Crystal	Symmetry	Case	Functional	Calculated energy gap [eV]
AlAg2SrSe4	I222, No. 23	-	r2SCAN	0.00
AlCuIrTi	F-43m, No. 216	(110) surface plane, 4.3 Å thick	r²SCAN+D3(BJ)-ATM	0.00